DFT results

We ran WC on 3R-CaSi₂ (remark: doubtful: it includes the strain energy of another functional's geometry) and found that its E_form is -0.42 eV per atom. In the lab, CaSi2 (C12, R-3m) shows a formation enthalpy of -151 kJ/mol, or -0.522 eV/atom (298 K). We ran PBEsol on HfTiN (space group Pmn2₁) and found that its E_form is -1.37 eV per atom. When Be2AlRh3 (space group P-3m1) is calculated with LAK (remark: doubtful: it includes the strain energy of another functional's geometry), the E_form is -0.76 eV per atom. We ran AM05 on Ba₇Sr (space group Fm-3m) and found that its E_form is 0.12 eV per atom. We ran r2SCAN on YLiGe (space group P6₃mc) and found that its E_form is -0.81 eV per atom. We ran LDA on ZnAlInSe₄ (space group I-4) and found that its E_form is -0.68 eV per atom. When LaNi₂P₂ (space group I4/mmm) is calculated with r2SCAN (remark: doubtful: it includes the strain energy of another functional's geometry), the E_form is -1.06 eV per atom. When TiAl3-type NbGa₃ is calculated with WC, the E_form is -0.35 eV per atom.